First-principles data

formula; symmetry; theory; result
CaMnRh; P4/nmm; DFT (r2SCAN); "3d orbital population per Mn atom (occupied states) 5.5; occupied Mn 3d band center relative to the Fermi level -2.98 eV; 4d orbital population per Rh atom (occupied states) 8.8; occupied Rh 4d band center relative to the Fermi level -2.17 eV"
Cs2Rb3TlCl6; C2/m; r2SCAN+rVV10; "6p orbital population per Tl atom (occupied states) 0.7; 3p orbital population per Cl atom (occupied states) 5.8; barycentre of the filled part of the Cl 3p band referenced to the valence band edge Ev -1.00 eV"
TaSe4; P4/mcc; DFT (r2SCAN); "5d orbital population per Ta atom (occupied states) 3.9; 4p orbital population per Se atom (occupied states) 4.2; occupied Se 4p band center relative to the Fermi level -3.86 eV"
Sc2Hf4Ga3N3; C2/c; DFT (r2SCAN); "3d orbital population per Sc atom (occupied states) 1.7; occupied Sc 3d band center relative to the Fermi level -2.54 eV; 5d orbital population per Hf atom (occupied states) 2.7; occupied Hf 5d band center relative to the Fermi level -3.09 eV; 4s orbital population per Ga atom (occupied states) 1.2; occupied Ga 4s band center relative to the Fermi level -6.24 eV"
WMo3Se4S4; P-6m2; r2SCAN+rVV10; "5d orbital population per W atom (occupied states) 5.0; barycentre of the filled part of the W 5d band referenced to the valence band edge Ev -3.00 eV; 4d orbital population per Mo atom (occupied states) 5.2; barycentre of the filled part of the Mo 4d band referenced to the valence band edge Ev -3.52 eV; 4p orbital population per Se atom (occupied states) 4.2; barycentre of the filled part of the Se 4p band referenced to the valence band edge Ev -3.48 eV"
Mn2Co5SiB2; P4/mbm; DFT (r2SCAN); "2p orbital population per B atom (occupied states) 2.7; occupied B 2p band center relative to the Fermi level -4.62 eV"
RbVO2(SO4); P212121; DFT (r2SCAN); "2p orbital population per O atom (occupied states) 4.8; barycentre of the filled part of the O 2p band referenced to the valence band edge Ev -2.52 eV"
KVTeO6; P-31c; DFT (r2SCAN); "5p orbital population per Te atom (occupied states) 1.2; barycentre of the filled part of the Te 5p band referenced to the valence band edge Ev -4.81 eV; 2p orbital population per O atom (occupied states) 4.9; barycentre of the filled part of the O 2p band referenced to the valence band edge Ev -1.89 eV"
Er2Ti2O5S2; I4/mmm; DFT (r2SCAN); "5d orbital population per Er atom (occupied states) 1.5; barycentre of the filled part of the Er 5d band referenced to the valence band edge Ev -3.79 eV; 3d orbital population per Ti atom (occupied states) 2.0; barycentre of the filled part of the Ti 3d band referenced to the valence band edge Ev -5.09 eV; 2p orbital population per O atom (occupied states) 4.9; barycentre of the filled part of the O 2p band referenced to the valence band edge Ev -4.27 eV"
TlBe2PuF8; P-1; r2SCAN+U; "6s orbital population per Tl atom (occupied states) 1.8; barycentre of the filled part of the Tl 6s band referenced to the valence band edge Ev -3.34 eV; 6p orbital population per Tl atom (occupied states) 0.3; barycentre of the filled part of the Tl 6p band referenced to the valence band edge Ev -4.65 eV; 6d orbital population per Pu atom (occupied states) 0.9; barycentre of the filled part of the Pu 6d band referenced to the valence band edge Ev -6.24 eV"
Rb2ZrF6; P-3m1; DFT (r2SCAN); "4p orbital population per Rb atom (occupied states) 6.0; barycentre of the filled part of the Rb 4p band referenced to the valence band edge Ev -6.25 eV; 4d orbital population per Zr atom (occupied states) 1.5; barycentre of the filled part of the Zr 4d band referenced to the valence band edge Ev -1.93 eV; 2p orbital population per F atom (occupied states) 5.6; barycentre of the filled part of the F 2p band referenced to the valence band edge Ev -0.87 eV"
NiRh3Pt4; I4/mmm; DFT (r2SCAN); "3d orbital population per Ni atom (occupied states) 8.7; occupied Ni 3d band center relative to the Fermi level -2.11 eV; 4d orbital population per Rh atom (occupied states) 8.2; occupied Rh 4d band center relative to the Fermi level -2.79 eV; 5d orbital population per Pt atom (occupied states) 8.9; occupied Pt 5d band center relative to the Fermi level -3.80 eV"
Nb6Zn7; R-3m; DFT (r2SCAN); "4d orbital population per Nb atom (occupied states) 4.6; occupied Nb 4d band center relative to the Fermi level -1.70 eV; 3d orbital population per Zn atom (occupied states) 9.9; occupied Zn 3d band center relative to the Fermi level -7.29 eV"
Ti5InSb2; I4/mcm; DFT (r2SCAN); "5s orbital population per Sb atom (occupied states) 1.5; occupied Sb 5s band center relative to the Fermi level -10.46 eV; 5p orbital population per Sb atom (occupied states) 3.8; occupied Sb 5p band center relative to the Fermi level -3.84 eV"
C2H12F6N6Zr; P-1; r2SCAN+rVV10; "1s orbital population per H atom (occupied states) 0.5; barycentre of the filled part of the H 1s band referenced to the valence band edge Ev -7.18 eV; 2p orbital population per F atom (occupied states) 5.6; barycentre of the filled part of the F 2p band referenced to the valence band edge Ev -3.16 eV"
CaCu3Ge4O12; Im-3; DFT (r2SCAN); "2p orbital population per O atom (occupied states) 5.1; barycentre of the filled part of the O 2p band referenced to the valence band edge Ev -3.55 eV"